Simulation summary

the gas-phase dissociative electron attachment e⁻ + SnCl2(OMe2) → SnCl(OMe2) + Cl⁻ by r2SCAN-D4//ωB97X-D3(BJ) (remark: not checked against measurements) -> thermodynamic threshold (T = 0 K) 0.57 eV